Calculated properties

ilmenite-type CaSnO<sub>3</sub>(0001) with a L10 NbIr(101) overlayer
functional: r²SCAN+rVV10
closest atomic contact across the interface: 2.32 Å
interfacial dipole energy: 4.11 eV